Calculated properties

When ordered Mg0.75Zn0.25O (space group Pm-3m, cubic) (+1.2% shear strain between [001] and [110]) is calculated with GW (G0W0 from PBE), the calculated band-gap energy is 4.24 eV.
When Ta2Zr2CN3 (space group P4/mmm, tetragonal) (at 8 GPa) is calculated with DFT-LDA, the calculated band-gap energy is 0.00 eV.
We ran SCAN on AuS (space group Fm-3m, cubic) and found that its calculated band-gap energy is 0.00 eV.
When demicheleite-(Br) (BiSBr) (space group Pnma) (+3.6% uniaxial strain along [010], other dimensions held) is calculated with DFT-LDA, the calculated band-gap energy is 1.67 eV. Measurements on unstrained BiSBr (SbSI type, Pnma) find a band gap of 1.88 eV.
When ordered MgS0.5Se0.5 (space group P-4m2, tetragonal) is calculated with DFT (PBEsol), the calculated band-gap energy is 2.71 eV.
We ran optB88-vdW on WPt (space group P4/mmm, tetragonal) (-3% uniaxial strain along [110]) and found that its calculated band-gap energy is 0.00 eV.
When Ga6P5As (space group P3m1) (+6.75% shear strain between [0001] and [1-100]) is calculated with PBE0@PBE, the calculated band-gap energy is 2.29 eV.
We ran PBE0 on ordered Sn0.1Si0.9 (space group I-4m2, tetragonal) (-0.5% uniaxial strain along [001]) and found that its calculated band-gap energy is 1.47 eV.
We ran DFT (PBEsol) on TiMo2CrB4 (space group Amm2) (-2% biaxial strain in the (100) plane) and found that its calculated band-gap energy is 0.00 eV.
We ran DFT (PBE) on ordered Al0.5Ga0.5 (space group Pnma, orthorhombic) and found that its calculated band-gap energy is 0.00 eV.
We ran r2SCAN meta-GGA on K2TaNbO6 (space group P4mm) and found that its calculated band-gap energy is 2.00 eV. In the lab, KTa0.5Nb0.5O3 (alloy) shows a band gap of 3.6 eV.
We ran revTPSS on IrAl2 (space group P4/mmm, tetragonal) (+1.5% uniaxial strain along [110], other dimensions held) and found that its calculated band-gap energy is 0.00 eV.
We ran DFT-LDA on BAs (space group P63/mmc) and found that its calculated band-gap energy is 0.00 eV. As measured, BAs (zincblende, F-43m) has a band gap of 1.82 eV.
When Li2GeMoO6 (space group R-3, rhombohedral) (+4.5% shear strain between [11-20] and [1-100]) is calculated with DFT (PBEsol), the calculated band-gap energy is 2.28 eV.
We ran DFT (PBE) on CaF2-type CoSi2 (+1.6% biaxial strain in the (110) plane) and found that its calculated band-gap energy is 0.00 eV.
When GaBN2 (space group Pmm2, orthorhombic) is calculated with r2SCAN meta-GGA, the calculated band-gap energy is 2.69 eV.